formula  symmetry  case  functional  remark  result
ScSi$_{2}$  Cmcm, #63  -  HSE06  doubtful: it includes the strain energy of another functional's geometry  formation energy per atom -0.5 eV/atom
HfZrPt12In2  I4/mmm  -  AM05  -  electronic density of states near the Fermi level (within about 0.4 eV) 0.492 states/eV per atom
ScIn3AlN5  R3m  -  SevenNet-0 (machine-learned potential)  -  atomic volume 15 Å^3/atom
Ca2Ir4GaSi3  P-4m2  -  r²SCAN  -  single-crystal elastic constant C33 232.0 GPa; single-crystal elastic constant C44 53.64 GPa; isotropic Poisson ratio (VRH) 0.341; longitudinal wave velocity of the polycrystalline aggregate 4.942 km s⁻¹; shear sound speed (polycrystalline) 2.428 km s⁻¹; Debye temperature from elastic wave velocities 315.8 K
CaIrAlSn  Cmc21  at 2 GPa  HISS  -  calculated electronic band gap 0.0 eV
Ti2Si2O7  C2/m  on the lattice of Sc2Si2O7  PBEsol  -  magnetization M 0.2 μB/atom
AsS$_{2}$  P6$_{3}$/mmc, #194  -  MS0  doubtful: it includes the strain energy of another functional's geometry  formation energy per atom 0.4 eV/atom
W$_{5}$MoN$_{6}$  P3m1, #156  under biaxial strain of -2% in the (0001) plane  r²SCAN  -  out-of-plane strain normal to (0001) 1.385 %
CsLaCdTe$_{3}$  Cmcm, #63  -0.75% [100] uniaxial strain  PBEsol  -  strain energy 0.285 meV/atom; σ$_{uniaxial}$ (tensile > 0) -0.285 GPa
Ti2NbN3  Immm  -2% biaxial strain in the (010) plane  r²SCAN  -  electronic density of states near the Fermi level (within about 0.2 eV) 0.412 states/eV per atom; strain energy 20.11 meV/atom; mean biaxial stress (tension positive) -16.58 GPa
WCu$_{6}$Al$_{5}$  Cmmm, #65  -  SG4  -  formation energy per atom -0.1 eV/atom
Cu$_{2}$CrSiSe$_{4}$  Pmn2$_{1}$, #31  -  PBEsol  -  volumetric mass density 5.189 g/cm^3; mean NN distance 2.344 Å; a-axis lattice constant 7.861 Å; lattice parameter b 6.520 Å; lattice parameter c 6.532 Å; ⟨d⟩ from the Cr site to its 4 NNs 2.486 Å
Sc$_{2}$PdAg  Fm$\bar{3}$m, #225  -  PET-OMat-S (machine-learned potential)  -  lowest zone-centre optic mode frequency (negative when imaginary) 59.65 cm-1
IrCo$_{2}$NiGa$_{4}$  R$\bar{3}$m, #166  -  PBEsol  -  bulk elastic modulus 199 GPa
Li$_{5}$PO$_{5}$  C2/m, #12  -  PBEsol  -  atomic volume 8 Å^3/atom
Ag12In3Sn  P4/mmm  -  PBEsol  -  bulk elastic modulus 103 GPa